Crystal	Space group	Case	Method	Result
Co5Ni3Pt2	#38	[010], [001] shear strain component = +2.25%	r²SCAN	⟨dNN⟩ 2.475 angstrom; minimum first-shell distance around Ni 2.382 angstrom; distance from nickel to the furthest atom in its first coordination sphere 2.705 angstrom
NaCuZrSe3	Cmcm	on the lattice of NaCuZrS3	r²SCAN	⟨dNN⟩ 2.505 angstrom; avg. 1NN shell distance (Se site) 2.381 angstrom
Sr2VGeO6	#225	[001], [110] shear strain component = +0.75%	r²SCAN	⟨dNN⟩ 2.049 angstrom
Ru3Cu4Co	#38	lattice fixed to that of Ru3Rh4Co	r²SCAN	⟨dNN⟩ 2.624 angstrom; ⟨d⟩ from the Cu site to its 12 NNs 2.669 angstrom
Ti3VS3Se5	#156	lattice fixed to that of Mo3VS3Se5	rev-vdW-DF2	⟨dNN⟩ 2.466 angstrom; ⟨d⟩ from the Ti site to its 6 NNs 2.506 angstrom
V4CrRu	#123	lattice fixed to that of V4WRu	r²SCAN	⟨dNN⟩ 2.595 angstrom; ⟨d⟩ from the Cr site to its 8 NNs 2.567 angstrom
chalcopyrite CdSnP2	I-42d	+3% biaxial strain in the (001) plane, other dimensions held	HSE	⟨dNN⟩ 2.579 angstrom; minimum first-shell distance around Cd 2.646 angstrom; distance from cadmium to the furthest atom in its first coordination sphere 2.646 angstrom
Y4SeTe5	C2/m	+2.4% biaxial strain in the (010) plane, other dimensions held	r²SCAN	⟨dNN⟩ 3.022 angstrom; minimum first-shell distance around Se 3.091 angstrom; distance from selenium to the furthest atom in its first coordination sphere 3.190 angstrom
NbFe3	#221	lattice fixed to that of VFe3	GGA-PBEsol	⟨dNN⟩ 2.476 angstrom; ⟨d⟩ from the Nb site to its 12 NNs 2.476 angstrom
Cs2Ag2HfS4	#21	lattice fixed to that of Cs2Na2HfS4	HSE	⟨dNN⟩ 2.784 angstrom; ⟨d⟩ from the Ag site to its 4 NNs 2.732 angstrom
CdZn4SeTe4	#8	[0001], [1-100] shear strain component = +3.6%	r²SCAN	⟨dNN⟩ 2.609 angstrom; minimum first-shell distance around Zn 2.458 angstrom; distance from zinc to the furthest atom in its first coordination sphere 2.659 angstrom
bismuthinite (Bi2S3)	-	(100)-plane biaxial strain: +3%, cell clamped out of plane	r2SCAN+D3(BJ)	⟨dNN⟩ 2.640 angstrom; minimum first-shell distance around S 2.581 angstrom; distance from sulfur to the furthest atom in its first coordination sphere 3.164 angstrom
Y4Ag3Zn	P4/mmm	+2% biaxial strain in the (001) plane, other dimensions held	r²SCAN	⟨dNN⟩ 3.159 angstrom; minimum first-shell distance around Y 3.135 angstrom; distance from yttrium to the furthest atom in its first coordination sphere 3.680 angstrom
Ta2VWN4	#156	(0001)-plane biaxial strain: -3.6%, cell clamped out of plane	r²SCAN	⟨dNN⟩ 2.114 angstrom; minimum first-shell distance around N 2.032 angstrom; distance from nitrogen to the furthest atom in its first coordination sphere 2.200 angstrom
Nb2GaC	R-3m	on the lattice of V2GaC	r²SCAN	⟨dNN⟩ 2.214 angstrom; ⟨d⟩ from the Nb site to its 3 NNs 2.077 angstrom
CdHfN2	#141	lattice fixed to that of MgHfN2	r²SCAN	⟨dNN⟩ 2.126 angstrom; ⟨d⟩ from the Cd site to its 6 NNs 2.294 angstrom